DFT results

Zr3Ir2RhAl3 in P-62m by M06-SX -> density of states within about 0.2 eV of the Fermi energy 0.353 states/eV per atom
NiTe (nickel telluride) in Cmcm by HISS+SOC -> density of states within about 0.2 eV of the Fermi energy 0.357 states/eV per atom, average Fermi velocity 5.801 10⁵ m/s
InGa2Al2As5 (indium gallium aluminum arsenide) in I-4m2 by BLYP+D3(BJ) (remark: doubtful: it includes the strain energy of another functional's geometry) -> formation energy from the elements -0.43 eV atom⁻¹
Ti5HfN6 (titanium hafnium nitride) in P-3m1 by PBEsol -> theoretical energy band gap 0.00 eV
SrCaAlNbO6 in F-43m by r2SCAN -> maximum phonon frequency at Γ (simulation cell) 876.9 cm-1
In4Al2As3Sb3 in P3m1 by AM05 -> formation energy from the elements -0.15 eV atom⁻¹
Au2CdSiSe2STe in Cm by PBEsol -> V/N 24.5 A^3/atom
ordered Mo0.5W0.5F5 in P-1 by LDA -> formation energy from the elements -2.76 eV atom⁻¹